formula; symmetry; system; theory; remark; result; experimental value
cubic Ta2VRh; Fm-3m, No. 225; -; r²SCAN; -; "ρ_calc 13.74 g/cm^3; cohesive energy of the solid 6.78 eV/atom; total density of states (TDOS) at E_F 0.45 per eV per atom"; -
trigonal Si2O3ClF; P3, No. 143; -; r²SCAN+rVV10; without LO-TO splitting; top zone-centre optical mode 1153 1/cm; -
K2CoFe2O6; C222; -; r²SCAN+U; -; calculated energy band gap 1.7 eV; -
tetragonal Cs2AgMnS4; I-4, No. 82; -; PBE; -; calculated energy band gap 0.3 eV; -
rhombohedral MgFe2S4; R3m, No. 160; -; r²SCAN; -; net magnetization 0.0 Bohr magnetons per atom; -
tetragonal Ta3Mo2N2; I4/mmm, No. 139; -; r²SCAN; -; volume per atom 13 Å^3/atom; -
tetragonal NaAlH4; -; -; PBE; -; net magnetization 0.0 Bohr magnetons per atom; -
tetragonal KMnO4; I41/a, No. 88; -; HSE06; -; calculated E_g (direct) 3.19 eV; -
rhombohedral AgAsF6; R-3, No. 148; -; r²SCAN; -; enthalpy of formation -2.1 eV/atom; -
orthorhombic Rb2Mn3Te4; C222, No. 21; -; r²SCAN+rVV10; -; net magnetization 0.6 Bohr magnetons per atom; -
orthorhombic YNiZn; Pnma, No. 62; -; PBE; -; volume per atom 18 Å^3/atom; -
cubic IrSBr; F-43m, No. 216; -; PBE; -; calculated E_g (direct) 0.94 eV; -
rhombohedral CaFe2O4; R3m, No. 160; -; r²SCAN; -; enthalpy of formation -2.0 eV/atom; CaFe2O4 (Pnma): formation enthalpy = -363.37 kcal/mol (298 K)
rhombohedral Mn3ReO6; R3, No. 146; -; r²SCAN; -; volume per atom 11 Å^3/atom; -
trigonal CsAg3Se2; P-3m1, No. 164; -; PBE; -; calculated energy band gap 2.0 eV; -
monoclinic La8(CN2)11I2; C2/m, No. 12; -; r²SCAN+rVV10; -; enthalpy of formation -1.0 eV/atom; -
monoclinic NaCrPO4; C2/c, No. 15; bands: r2scan; constrained RPA (on r²SCAN's bands without spin); -; "on-site Coulomb repulsion U in the frontier d bands from constrained RPA 5.9 eV; constrained-RPA Hund's rule coupling in the frontier d manifold 0.48 eV; frontier d-band interaction-to-bandwidth ratio U/W (cRPA) 2.73; ratio of the intersite electron-transfer energy cost to the hopping-induced orbital broadening 9.67"; -
trigonal NiScAsO6; P312, No. 149; compare: mixture; RPBE; -; "RPBE equilibrium volume 10.64 Å^3/atom; energy of formation E_f at the RPBE level -1.501 eV/atom"; -
tetragonal AlRuReO6; P42nm, No. 102; -; r²SCAN, quasi-harmonic to first order; -; "r²SCAN orientation-averaged coefficient of linear thermal expansion at 300 K 4.1 10⁻⁶/K; r²SCAN mean coefficient of linear thermal expansion (CLTE) between 300 and 1000 K 5.6 10⁻⁶/K; average Grüneisen parameter at 300 K (r2SCAN) 1.10"; -
cubic Pt3Al; -; -; r²SCAN; -; compression modulus 248 GPa; -
Cs4Pb9; I4mm; -; PBE; -; enthalpy of formation -0.2 eV/atom; -
monoclinic Cr2(BO3)F3; P2/c, No. 13; -; r²SCAN+U; -; "ρ_calc 4.23 g/cm^3; energy relative to the most stable decomposition products 18 meV per atom"; -
monoclinic EuAlSiN3; Cc, No. 9; -; r²SCAN; -; "ρ_calc 5.69 g/cm^3; energy relative to the most stable decomposition products -2 meV per atom; cohesive energy of the solid 5.60 eV/atom"; -
triclinic MgSn(OH)6; P1, No. 1; -; PBEsol; -; ρ_calc 3.72 g/cm^3; MgSn(OH)6 (schoenfliesite, Pn-3): density = 3.483 g/cm³
rhombohedral NiPd2; R-3m, No. 166; -; r²SCAN; -; volume per atom 14 Å^3/atom; -
monoclinic Cs2Hg3Te2O10; C2/m, No. 12; -; r²SCAN; -; "ρ_calc 6.36 g/cm^3; energy relative to the most stable decomposition products 57 meV per atom; cohesive energy of the solid 3.09 eV/atom"; -
RbNaMoO4; Cc; -; r²SCANh; -; "calculated E_g (direct) 6.17 eV; ρ_calc 3.12 g/cm^3; energy relative to the most stable decomposition products 50 meV per atom"; -
ZrIBr2; Pmmn; -; HSE06; -; calculated energy band gap 0.9 eV; -
orthorhombic FeTe; Cmme, No. 67; -; r²SCAN linear response; -; "linear-response magnon bandwidth W 247 meV; θ_CW (linear response) -629 K; spin-wave velocity v_sw from linear-response theory 73.4 km/s"; FeTe (tetragonal, between PbO (B10) and Cu2Sb (C38) types, P4/nmm): Curie-Weiss temperature = -130 K (nominal formula, actual composition near FeTe0.9, magnetic susceptibility)
Zr7Zn2Te2; Imm2; no spin; r²SCAN; -; "ρ_calc 6.99 g/cm^3; cohesive energy of the solid 4.78 eV/atom; total density of states (TDOS) at E_F 1.032 per eV per atom"; -
cubic RbCaF3; -; -; PBE; -; calculated energy band gap 6.4 eV; band gap = 10.8 eV (perovskite, impurity luminescence excitation spectrum)
tetragonal EuPtZn2Ge; I4mm, No. 107; -; r²SCAN; -; volume per atom 19 Å^3/atom; -